Calculated properties

GW (G₀W₀@r2SCAN) gives C5H5ClIN (P21/m) (-2.25% uniaxial strain along [001]) a computed band gap of 4.6 eV.

DFT-PBEsol gives KTlCdSnSe$_4$ (I222) (remark: without LO-TO splitting) a top optical phonon of 233 cm-1.

hybrid DFT (HSE06) predicts that CdMgSe2 (Cmc21) (remark: doubtful: the result may have an error that comes from the set-up or the analysis) has a mean distance from the Se site to its first shell of neighbours of 2.583 Å.

BEEF-vdW gives Ru4IrCo (P3m1) a density of states within about 0.2 eV of the Fermi level of 0.988 states/eV per atom, a spin polarisation near the Fermi level of -1.90 % and a largest spin moment on one atom of 1.492 μB.

vdW-DF3-opt1 gives La$_5$Y$_3$Sb$_8$ (R$\bar{3}$m) (+0.75% biaxial strain in the (0001) plane) an energy relative to the unstrained cell of 0.766 meV/atom and a mean in-plane stress, positive in tension of 0.597 GPa.

DFT (r2SCAN) gives Ag2AuCu5 (Imma) a density of 11.03 g/cm³, a mean distance to the nearest neighbour of 2.640 Å, a lattice constant a of 7.511 Å, a lattice constant b of 7.613 Å and a lattice constant c of 7.696 Å.

DFT (r2SCAN) gives In2Ga5PSb6 (R3m) (+1.2% uniaxial strain along [0001]) a mean transverse strain of -0.246 %.

DFT (r2SCAN) gives PdFeO$_2$ (R$\bar{3}$m) (remark: doubtful: the cell may not be fully relaxed) a volume of 11 Å³/atom.

MACE-MPA-0 (machine-learned potential) gives CrPd6Rh (#123) ((110) plane strained biaxially by -3%) an energy relative to the unstrained cell of 16.84 meV/atom and a mean in-plane stress, positive in tension of -6.441 GPa.

r2SCAN+D3(BJ) predicts that BI$_3$ (P6$_3$/m) (at 8 GPa) has a mean electron mass of 0.68 m_e.

r2SCAN+D3(BJ) gives C$_{10}$H$_6$Cl$_2$AuI$_4$N$_2$ (P$\bar{1}$) a lattice constant a of 6.739 Å, a lattice constant b of 8.584 Å, a lattice constant c of 8.829 Å, a density of 3.469 g/cm³ and a mean distance to the nearest neighbour of 1.465 Å.

TM gives D019 Fe$_3$Ga (spins up-up-down) a net moment of 0.3 μB/atom.

DFT (r2SCAN) predicts that Cd$_7$HgS$_7$Se (R3m) (+1% uniaxial strain along [0001]) has an energy relative to the unstrained cell of 0.451 meV/atom and a uniaxial stress, positive in tension of 0.666 GPa.

BEEF-vdW gives MnFeGe2 (P4/mmm) (P4/mmm order with 33% unlike pairs) a net moment of 0.2 μB/atom.

DFT (LDA) gives Co$_2$AlIn (P$\bar{3}$m1) (remark: doubtful: it includes the strain energy of another functional's geometry) an energy of formation of -0.2 eV/atom.

TM predicts that HfPdAs (P$\bar{6}$2m) has an energy of formation of -0.9 eV/atom.

r2SCAN+SOC predicts that In7Te (Fm-3m) (-0.8% uniaxial strain along [111]) (remark: doubtful: the k-mesh, or the interpolation on it, may be too coarse) has a density of states within about 0.2 eV of the Fermi level of 0.357 states/eV per atom.

DFT-PBEsol gives La$_2$RhIn$_4$Si$_2$ (I4/mmm) (remark: without LO-TO splitting) a top optical phonon of 235 cm-1.

DFT (r2SCAN) gives SrBiCuS$_2$Se (Cmcm) (on the lattice of SrYCuS2Se) a mean distance to the nearest neighbour of 2.567 Å and a mean distance from the Bi site to its 6 nearest neighbours of 2.829 Å.

hybrid DFT (HSE06) gives HfTi$_3$P$_2$ (I4mm) a volume of 15 Å³/atom.

DFT (r2SCAN) gives V$_3$NbFe$_2$ (P4/mmm) (remark: doubtful) a density of states within about 0.2 eV of the Fermi level of 0.767 states/eV per atom, a spin polarisation near the Fermi level of 22.27 % and a largest spin moment on one atom of 2.549 μB.

PET-OMat-S (machine-learned potential) predicts that CuCo$_5$Ge$_3$ (P6$_3$/mcm) has a shear modulus (Hill average) of 52.08 GPa, a Young's modulus (Hill average) of 142.6 GPa, an elastic constant C11 of 282.6 GPa, an elastic constant C12 of 171.9 GPa, an elastic constant C13 of 108.9 GPa and an elastic constant C33 of 294.6 GPa.

DFT-PBEsol gives LaRu2FeO6 (R3) (-2.4% biaxial strain in the (0001) plane) a net moment of 0.3 μB/atom.

PET-OMat-S (machine-learned potential) gives Cu$_4$MgHgSn$_2$Se$_4$Te$_4$ (Amm2) a lowest optical phonon at the zone centre (negative if imaginary) of 29.33 cm⁻¹.